We ran RPBE-D3//r2SCAN+rVV10 on AlMe3 adsorbed on hydroxylated α-Al2O3(0001), with 5.1 terminal OH and 5.1 bridging OH per nm² (not dissociated, surface concentration 0.73E14 cm-2) (remark: not checked against measurements; counts from the monomer, though the vapour can be largely dimers) and found that its adsorption energy E_ads (negative = exothermic) is -1.19 eV.
When Pt on Rh's site at the coherent twin boundary on (111) in Rh (space group Fm-3m) is calculated with RPBE on r2SCAN geometries (remark: not checked against measurements), the segregation energy at the site closest to the fault plane (negative = bound) is 0.019 eV and the E_seg at the most stable site near the fault, negative for binding is 0.013 eV.
When a Cr atom (bonded to 6 C) of intact adsorbed Cr(CO)6 on clean Si(100)-p(2×2) surface with asymmetric dimers (θ = 0.85 nm⁻²) is calculated with r2SCAN+rVV10, the Cr-C bond length (min) is 1.80 Å, the d_max(Cr–C) is 2.01 Å and the height relative to the topmost heavy atom of the surface before adsorption is 2.9 Å.
When the reaction AlH2(CH3)* → AlH(CH3)* + H* on Al-terminated γ-TiAl(110) is calculated with harmonic transition-state theory on optB88-vdW//rev-vdW-DF2 (remark: the same calculation in rev-vdW-DF2 missed its lab check on barriers), the log10 k_f(200 °C) in s⁻¹ is 12.3, the log10 k_f(300 °C) in s⁻¹ is 12.3, the log10 k_f(400 °C) in s⁻¹ is 12.3, the log₁₀(k_−1/s⁻¹), reverse step, per site with θ = 1 for each reacting adsorbate, T = 300 °C is 8.9 and the log10 of the reaction probability per gas-surface collision at 300 °C is 0.0.
When the H interstitial in 2H-MoS2 (space group P6_3/mmc, No. 194) is calculated with HSE06 (remark: a charge may not be stable; not checked against measurements), the E_ZPL (hole capture, initial charge 0) is 0.96 eV, the Franck–Condon relaxation energy on hole trapping by the 0 charge state is 0.67 eV, the average phonon energy for hole capture in charge state 0 is 38 meV, the HR factor S, lower limit (h⁺ capture, charge state 0) is 17.7 and the classical activation energy for non-radiative capture of a hole by the defect with charge 0 is 0.03 eV.
When Zr on Si's site next to a vacancy of Si in α-quartz SiO2 (space group P3221) (charge -1, spin 1/2, about C1 symmetry, nucleus: Zr with 6 O at 1.96 to 2.42 Å, part of the defect, 2.42 Å from the atom with the most spin) is calculated with r2SCAN on HSE06 geometries (remark: the isotropic part is numerically unsure by about 3 MHz; the isotropic part lacks core polarization; in a test radical the isotropic part was over 25% off the all-electron value), the isotropic ⁹¹Zr HFCC is 4.21 MHz.
We ran LAK on r2SCAN geometries on an O atom (bonded to 3 Ga; to 4 Ga without the defect; 2.40 Å from the defect) at an O vacancy holding two H (charge +2; as one H on metal and a hydroxyl; the missing O was bonded to 2 Ga and 2 Zn; nearest metals Ga at 1.8 Å, Zn at 2.2 Å, Ga at 2.3 Å, Zn at 2.5 Å and Ga at 3.2 Å) in a-GaZnO (Ga:Zn = 5:1) (remark: such values missed their lab check; a learned potential made the glass) and found that its nuclear quadrupole coupling constant C_Q of ¹⁷O is 5.11 MHz.
We ran harmonic transition-state theory on RPBE//rev-vdW-DF2 on the reaction Ru(cymene)(chd)* → Ru(cyclo[CH2CHCHCHCHCH])(cymene)* + H* on Ru(0001) precovered with 5.0 H per nm² (1.59 nm² cell, chd: 1,3-cyclohexadiene, cymene: p-cymene) (remark: the search may have missed a lower arrangement of the layer; may be too fast, as any rise to the separated fragments isn't counted; the reactant is unbound in this method, so this means little) and found that its log10 k_f(200 °C) in s⁻¹ is 13.0, its log10 k_f(300 °C) in s⁻¹ is 13.1 and its log10 k_f(400 °C) in s⁻¹ is 13.1.
When SiHF surface species on a NiSi2(111) slab with silicon termination is calculated with rev-vdW-DF2, the shortest Si(adsorbate)–Si(surface) bond length is 2.42 Å, the d_min(Si–Ni), adsorbate Si to surface Ni is 2.84 Å, the adsorbate F–Si bond length is 1.63 Å and the adsorbate Si–H bond length is 1.50 Å.
We ran r2SCAN + spin-orbit coupling on the Pt-In compound PtIn (space group C2/m, No. 12) (structure optimized with r2SCAN, axes chosen so that a > c > b) and found that its average Fermi velocity is 7.22 ×10⁵ m/s.
When ZrO2 in the tetragonal P42/nmc phase with 18.8% titanium substitution on the cation sublattice (stress-free, Zr26Ti6O64 SQS supercell, one configuration) is calculated with HSE06 (remark: not checked against measurements; the tetragonal cell is distorted, and is tetragonal only on average), the theoretical VBM–CBM gap (counting any defect levels) is 4.9 eV.
When an O vacancy near the interface of amorphous Al2O3 on amorphous InGaZnO4 (3.8 Å into the amorphous InGaZnO4 from interface 1, at a site bonded to 3 Ga) is calculated with HSE06 (remark: one site in one model; one charge is only metastable; the glass itself may hold the carrier; a nearby site is lower; a lower state of another sort isn't counted; not converged with the cell's size; a lower structure may be missing; this method missed its lab check; includes rebonding), the offset ΔQ of the potential energy minima in the configuration coordinate diagram, +2/0 is 21.2 amu^½ Å.